Calculated properties

We ran r2SCAN+rVV10 with HSE06 band edges on C_Se in α-GeSe (space group Pnma) (dopant-favourable growth limit, (Δμ_C, Δμ_Se) = (0, -0.45) eV with respect to the elements) (remark: not checked against measurements) and found that its formation energy (charge 0, Fermi level at VBM) is 3.63 eV, its formation energy (charge -1, Fermi level at VBM) is 3.90 eV, its formation energy (charge -2, Fermi level at VBM) is 4.10 eV and its formation energy with the Fermi level at midgap is 2.75 eV.
We ran r2SCAN with HSE06 band edges on Zn_Pb in Pb₂ZrTiO₆ (space group R3m) (3a site, 9-fold coordinated by O, average neighbour distance 2.77 Å, at the chemical potentials giving the lowest formation energy, μ_Zn = -2.18 eV and μ_Pb = -1.39 eV referenced to the elements) (remark: not checked against measurements) and found that its formation energy (charge 0, Fermi level at VBM) is 1.49 eV, its formation energy (charge -1, Fermi level at VBM) is 4.85 eV, its formation energy (charge -2, Fermi level at VBM) is 7.85 eV and its formation energy with the Fermi level at midgap is 1.49 eV.
We ran HSE06 hybrid DFT on Mo on Al's site in GaAl7N8 (space group Cm) (an ordered alloy, on the 4b site with 4 N neighbours at a mean 1.89 Å, with the pure elements as reservoirs) (remark: a hybrid suits this metal reservoir poorly; not checked against measurements) and found that its formation energy (charge -1, Fermi level at VBM) is 9.89 eV and its formation energy (charge -2, Fermi level at VBM) is 14.94 eV.
We ran HSE06 hybrid DFT on interstitial Mo in Dy2O3 (space group Ia-3) (with the pure elements as reservoirs) (remark: a lower state may be missing; a hybrid suits this metal reservoir poorly; the guest's 4f shell is frozen; not checked against measurements) and found that its formation energy (charge +1, Fermi level at VBM) is 1.03 eV and its formation energy (charge 0, Fermi level at VBM) is 5.28 eV.
When Sb_Hf in HfZrO₄ (space group Cmmm) (dopant-favourable growth limit, (Δμ_Sb, Δμ_Hf) = (-0.57, -7.48) eV with respect to the elements) is calculated with r2SCAN with HSE06 band edges (remark: the host itself is unstable; the chemical potentials are unsure; not checked against measurements), the formation energy (charge +1, Fermi level at VBM) is -2.79 eV, the formation energy (charge 0, Fermi level at VBM) is 0.95 eV, the formation energy (charge -1, Fermi level at VBM) is 3.92 eV and the formation energy with the Fermi level at midgap is -0.14 eV.
When interstitial F in zinc-blende InP (space group F-43m) (in the growth that favours it most, with chemical potentials relative to the elements of -3.55 eV for F) is calculated with r2SCAN+rVV10 with HSE06 band edges (remark: a lower state may be missing; not checked against measurements), the formation energy (charge +1, Fermi level at VBM) is 1.35 eV, the formation energy (charge -1, Fermi level at VBM) is 1.65 eV and the formation energy with the Fermi level at midgap is 0.94 eV.
When interstitial W in monoclinic As2Se3 (space group P21/c) (in the growth that favours it most, with chemical potentials relative to the elements of -1.38 eV for W) is calculated with r2SCAN+rVV10 with HSE06 band edges (remark: a lower state may be missing; the defect may not keep this charge in a larger cell; an unsure finite-size correction; not checked against measurements), the formation energy (charge +5, Fermi level at VBM) is 2.16 eV and the formation energy (charge +4, Fermi level at VBM) is 1.65 eV.
We ran r2SCAN with HSE06 band edges on Coᵢ in ScAl₇N₈ (space group Cm) (chemically ordered alloy, growth conditions giving the lowest formation energy, Δμ(Co) = 0 eV with respect to elemental Co) (remark: a lower state may be missing; not checked against measurements) and found that its formation energy (charge +2, Fermi level at VBM) is -0.64 eV, its formation energy (charge +1, Fermi level at VBM) is 1.51 eV, its formation energy (charge 0, Fermi level at VBM) is 5.18 eV, its formation energy (charge -1, Fermi level at VBM) is 9.49 eV and its formation energy with the Fermi level at midgap is 4.18 eV.